With r²SCAN+rVV10//rev-vdW-DF2, we obtain for the reaction AlH2(hfac)* → AlH(hfac)* + H* on Ru(0001) (hfac: hexafluoroacetylacetonate) (remark: the same calculation in rev-vdW-DF2 missed its lab check) an activation barrier relative to the adsorbed reactant of 0.01 eV and a saddle-point energy with respect to the gaseous reactant of -4.54 eV.